Computed values

With HISS, we obtain for fluorine in an interstitial position (F_i) in baddeleyite-type hafnium dioxide (spin magnetic moments of 1 and 0 μB in charge states 0 and -1, respectively, metastable in charge state -1) (remark: such values missed their lab check) an emission width at 0 K (electron capture at charge 0) of 0.64 eV.